With DFT (r2SCAN), we obtain for the (010) surface of SrMg2Au (Cmcm) (ending in Sr over 2 Mg) a specific surface energy of 0.6 J/m².
With DFT (r2SCAN), we obtain for the (011) surface plane of orthorhombic yttrium tungstate (terminated by O (out of 3 O) over O, WO, O, O, O, 2 O (out of 3 O) and O) a specific surface energy of 0.6 J/m².
With r²SCAN+rVV10, we obtain for the (10-1) surface plane of Ge2SbS3 (P2_1/m, No. 11) (terminated by S over 2 S) a specific surface energy of 0.2 J/m².
With DFT (r2SCAN), we obtain for the (101) surface plane of Ba2Gd(BO3)2Cl (P2_1/m, No. 11) (terminated by Cl over 2 O) a specific surface energy of 0.5 J/m².
Calculations on the (210) surface plane of cubic zirconium oxide sulfide (terminated by O over O and S) with DFT (r2SCAN) yield a specific surface energy of 1.1 J/m².
With DFT (r2SCAN), we obtain for the (001) surface plane of Sr3CuFe2O8 (Pmmm, No. 47) (terminated by half a plane of CuO over O) a specific surface energy of 0.9 J/m².
Calculations on the (110) surface plane of Ca7In3O2 (Cmmm, No. 65) (terminated by half a plane of Ca over CaO, Ca and In) with DFT (r2SCAN) yield a specific surface energy of 0.8 J/m².
With DFT (r2SCAN), we obtain for the (110) surface plane of CdPd3O4 (Pm-3n, No. 223) (terminated by half a plane of CdO2 over Pd) a specific surface energy of 1.5 J/m².
With r²SCAN+rVV10, we obtain for the (001) surface plane of K6ZnBi5 (Pmmn, No. 59) (terminated by K over 2 Bi and 2 K) a specific surface energy of 0.3 J/m².
With DFT (r2SCAN), we obtain for the (10-12) surface plane of EuAuAs (P6_3/mmc, No. 194) (terminated by AuAs over 2 Eu) a specific surface energy of 0.7 J/m².
Calculations on the (0001) surface of Mg3Sb2 (P-3m1) (ending in half a plane of Mg over Sb) with r²SCAN+rVV10 yield a specific surface energy of 0.5 J/m².
Calculations on the (110) surface plane of D03 Cu3Sn (terminated by Cu3Sn over Cu3Sn) with DFT (r2SCAN) yield a specific surface energy of 0.8 J/m².
With r²SCAN+rVV10, we obtain for the (310) surface of AsSe2 (C2/m) (ending in Se over Se and As) a specific surface energy of 0.2 J/m².
With DFT (r2SCAN), we obtain for the (10-1) surface of K4Na2Si6O15 (C2/c) (ending in K over K, Na, O, O, O and Si) a specific surface energy of 0.6 J/m².
Calculations on the (10-1) surface plane of BaP2 (P2_1/c, No. 14) (terminated by half a plane of Ba over Ba and P) with r²SCAN+rVV10 yield a specific surface energy of 0.7 J/m².
Calculations on the (010) surface plane of Cu2CdSnSe3S (Cm, No. 8) (terminated by half a plane of Cu2Se2 over CdSnSeS) with DFT (r2SCAN) yield a specific surface energy of 0.5 J/m².
Calculations on the (100) surface plane of cesium fluorosulfonate (P2_1/c, No. 14) (terminated by F over O) with DFT (r2SCAN) yield a specific surface energy of 0.1 J/m².
Calculations on the (112) surface plane of C4H14Br4N2Pb (P-1, No. 2) (terminated by 2 Br over H7Br) with r²SCAN+rVV10 yield a specific surface energy of 0.2 J/m².
Calculations on the (001) surface of Ti4NiIr3 (I4/mmm) (ending in half a plane of Ir over 2 Ti, NiIr, 2 Ti, 2 Ir and 2 Ti) with DFT (r2SCAN) yield a specific surface energy of 2.3 J/m².
With r²SCAN+rVV10, we obtain for the (10-10) surface plane of NiAs-type lanthanum monoiodide (terminated by I over 2 La) a specific surface energy of 0.7 J/m².
With DFT (r2SCAN), we obtain for the (001) surface of NiGe2 (Cmce) (ending in half a plane of Ge over Ge) a specific surface energy of 0.9 J/m².
Calculations on the (110) surface of BaBiO2I (Cmcm) (ending in Ba over I) with DFT (r2SCAN) yield a specific surface energy of 0.5 J/m².
Calculations on the (010) surface plane of KNaCuSi4O10 (P-1, No. 2) (terminated by O over O) with DFT (r2SCAN) yield a specific surface energy of 0.6 J/m².
With DFT (r2SCAN), we obtain for the (101) surface of PrZnSbO (P4/nmm) (ending in Pr over ZnO) a specific surface energy of 0.7 J/m².